Calculated properties

compound & space group & case & functional & average bond length from Hf to its 7 closest atoms [Å] & average bond length from Zr to its 7 closest atoms [Å] \\
\hline
ordered Hf$_{0.5}$Zr$_{0.5}$O$_{2}$ & Pm, monoclinic & m/n superlattice, m = 3, n = 3 & HSE06 hybrid DFT & 2.156 & 2.166 \\